Computed values

W3MoCo2 (space group Fmm2) | r2SCAN | computed energy gap: 0.00 eV
Ga₅PAs₂Sb₂ (space group #44) | HSE12s | computed energy gap: 0.89 eV
BaCaAgAuBi₂ (space group #12) | HSE12s | computed energy gap: 0.00 eV
Na₃LiSr₂O₄ (space group #8) | RS-DDH | computed energy gap: 5.67 eV
CrAl₂ScN (space group #123), on the lattice of CrFe2ScN | HSE06 | computed energy gap: 0.00 eV
Hf₂CN (space group #59) | MS0 | computed energy gap: 0.00 eV
zinc tungstate (space group #13) | evGW0@r2SCAN | computed energy gap: 4.93 eV
Pd₅Pt (space group #123), on the lattice of Pd5Ni | HSE06 | computed energy gap: 0.00 eV
Pb₃STe₂ (space group #139) | HSE06 | computed energy gap: 0.69 eV
Hf₂VSe₄Te₂ (space group #156) | HSE06 | computed energy gap: 0.00 eV
Rb₂Po (space group #139) | DD-r2SCANH+SOC | computed energy gap: 2.53 eV
InAl₂P₂Sb (space group #156) | HSE06 (remark: doubtful) | computed energy gap: 0.22 eV